Calculated properties

Mg2MnCl6 (C2/m), sheet, 2 layers by vdW-DF-C09 → electron affinity χ 4.47 eV
Y3Pt (Pnma), (001) surface, 16.1 Å film by DFT (r2SCAN) → E_surf 1.22 J m⁻²
rhombohedral SnGeSeTe (R3m, No. 160) by WC → hole eff. mass (directional harmonic avg.) 0.208 m_0
rhombohedral Zn3S2Te (R3m, No. 160), neutral Vac_Te center, 24-site supercell by hybrid DFT (HSE06) → theoretical largest eigenvalue gap in the neighborhood of the Fermi level 1.451 eV, theoretical highest occupied to lowest unoccupied eigenvalue gap 1.451 eV
monoclinic Be2Zn4SeTe5 (Cm, No. 8) by DFT (r2SCAN) → a 15.50 angstrom, unit-cell edge length b 4.150 angstrom, lattice constant c 9.932 angstrom
tetragonal NiAu2Zn (P4/mmm, No. 123), neutral Au_Zn center, 32-site supercell by DFT (r2SCAN) → electronic DOS in a window of about ±0.4 eV centered on the Fermi energy 0.458 states/eV per atom
orthorhombic Ag2In3Bi (Fmm2, No. 42), (110) facet, 9.9 Å slab by vdW-DF3-opt1 → theoretical band gap Eg 0.00 eV
orthorhombic VNbO4 (Cmm2, No. 35), (100) facet, 6.6 Å slab by PBEsol+DMFT → theoretical band gap Eg 0.00 eV
hexagonal BaCaAs2 (P-6m2, No. 187) by PET-OMAD-S (machine-learned potential) → modulus of rigidity (Hill average) 22.50 GPa, E_Hill 56.81 GPa, elastic stiffness c11 67.67 GPa, elastic stiffness c12 29.44 GPa, elastic stiffness c13 24.37 GPa, elastic stiffness c33 67.57 GPa
orthorhombic AlBP2 (Pmn21, No. 31), neutral Al_i center, 32-atom supercell, referenced to the pure elements by PET-OMat-S (machine-learned potential) → formation energy 1.72 eV
Nb2VWC3 (R3m) by optB88-vdW → electronic DOS in a window of about ±0.4 eV centered on the Fermi energy 0.425 states/eV per atom
triclinic AuCuSn2 (P1, No. 1), neutral Sn_Cu center (site 1 of 3), 24-atom supercell, referenced to the pure elements by r²SCAN+D3(BJ) (remark: doubtful: it includes the strain energy of another functional's geometry) → formation energy 0.64 eV
tetragonal Ti5In4 (I4/mmm, No. 139), (110) facet, 21.4 Å slab by hybrid DFT (HSE06) (remark: doubtful: it includes the strain energy of another functional's geometry) → E_surf 1.74 J m⁻²
monoclinic BeZnS2 (Cm, No. 8), (11-20) facet, 7.2 Å slab by MS1 (remark: doubtful: it includes the strain energy of another functional's geometry) → E_surf 0.42 J m⁻²
LaNiAs2 (P4/nmm), (100) surface, 4.0 Å film by HSE12 (remark: doubtful) → E_vac − EF 4.33 eV
CaZn2GaAl, (100) film, about 10 Å thick ({100} on the underlying tetragonal axes), with In for the outermost Al by HSEsol → E_vac − EF 4.12 eV